Calculated properties

Q: What does hybrid DFT (HSE06) give for P on Si's site with added H near the interface of nitrided SiO2 on the polar faces of 4H-SiC (0.7 Å into the 4H-SiC from interface 1, the Si face, (0001), of 4H-SiC against nitrided SiO2) (remark: one site in one model; its depth differs with its charge)?
A: The net spin moment (charge state +1) is 1 μB and the largest Hirshfeld spin of one atom, on P (charge state +1) is 0.44 μB.